Q: What does r²SCAN give for Pb₃As₄ [P-43m]?
A: The V/N is 30.4 Å^3/atom.

Task: estimate the PET-MAD-S 1.6 (machine-learned potential) result for SnCd₂GeAs₄ [I-42m].
Answer: V/N 26.8 Å^3/atom

Task: estimate the PET-OMat-S (machine-learned potential) result for Al₅P₄As [I-4m2] (at 1 GPa).
Answer: V/N 21.1 Å^3/atom

Task: estimate the rVV10 result for Ta2AuSi [P4/mmm].
Answer: V/N 16.9 Å^3/atom

Task: estimate the PET-OMAD-S (machine-learned potential) result for ZnAgAu₂ [P4/mmm].
Answer: V/N 16.0 Å^3/atom

Task: estimate the r²SCAN result for PbNi₄Sc [Cmmm].
Answer: V/N 14.8 Å^3/atom

Q: What does GGA-PBEsol give for CrZr₅ [P4/mmm]?
A: The V/N is 20.2 Å^3/atom.

Task: estimate the r²SCAN result for Al₄In₂AsSb₅ [P3m1].
Answer: V/N 30.1 Å^3/atom

Q: What does optPBE-vdW give for Cu₂HfY₃ [P4/mmm]?
A: The V/N is 22.9 Å^3/atom.

Q: What does PET-OMat-S (machine-learned potential) give for Nb₃V₂N₅ [P-6m2]?
A: The V/N is 10.2 Å^3/atom.

Task: estimate the SevenNet-l3i5 (machine-learned potential) result for AlYSc₂N₄ [P3m1].
Answer: V/N 14.2 Å^3/atom

Q: What does HSE give for Na₄Au₂PBi [Amm2]?
A: The V/N is 24.6 Å^3/atom.

Q: What does LDA give for Al2SeSI2 [P-1] (remark: doubtful: it relaxed to a cell whose proportions differ from the given one's by over 8%)?
A: The V/N is 29.2 Å^3/atom.

Q: What does GGA-PBEsol give for Al₂InScN₄ [P2/m] (at 6 GPa)?
A: The V/N is 9.8 Å^3/atom.

Q: What does BLYP give for Cu₂PtHf [P4/mmm]?
A: The V/N is 16.3 Å^3/atom.

Task: estimate the HSE result for SrCa3Ga2 [P4mm].
Answer: V/N 32.4 Å^3/atom

Task: estimate the HSE result for Cu₂SrSiS₄ [I-42m] (+3.6% biaxial strain in the (001) plane).
Answer: V/N 20.3 Å^3/atom

Task: estimate the rigid-ion Morse (force field) result for SrBa₄O₅ [I4/m].
Answer: V/N 20.0 Å^3/atom

Q: What does GGA-PBEsol give for Ca3Al4Zn2 [P-62m]?
A: The V/N is 21.1 Å^3/atom.

Q: What does rVV10 give for Ta₄Ti₄Se₃S [I4mm]?
A: The V/N is 18.8 Å^3/atom.

Task: estimate the OFR2 result for Co7Al [Fm-3m] (+1.5% uniaxial strain along [001]).
Answer: V/N 10.7 Å^3/atom

Q: What does r²SCAN give for Ba3Sc4O9 [R-3] (+3% biaxial strain in the (11-20) plane)?
A: The V/N is 15.0 Å^3/atom.

Q: What does Stillinger-Weber (force field) give for ZnCd₄S₄Se [R3m]?
A: The V/N is 24.4 Å^3/atom.

Q: What does PET-MAD-S 1.6 (machine-learned potential) give for CaMgZn2Al [I-4m2]?
A: The V/N is 20.5 Å^3/atom.